Computed values

At the DFT (LDA) level, PbSn3Os4V4Li4 (space group P-43m) (remark: doubtful: it includes the strain energy of another functional's geometry) shows an alloy formation enthalpy from the F-43m parent compounds LiVOsSn and LiVOsPb of 0.099 meV per atom. According to SOGGA, PbSnOs2V2Li2 (space group P-4m2) has an alloy formation enthalpy from the F-43m parent compounds LiVOsSn and LiVOsPb of 0.151 meV per atom.